1. zinc-blende mercury telluride, at 2 GPa: PBEsol0 calculated band gap 0.51 eV [measured: HgTe (zincblende, F-43m) at ambient pressure: band gap = 0.0 eV (298 K, zero-gap, direct)]
2. BN [F-43m]: mBJ hole mass (harmonic mean over directions) 0.557 m_e
3. Cs3RbH4 [Pm-3m]: PBE+D4 formation energy -0.27 eV/atom
4. NiWMoAl [F-43m], on the lattice of TiWMoAl: r2SCAN spin polarisation near the Fermi level 63.78 %, largest spin moment on one atom 0.843 μB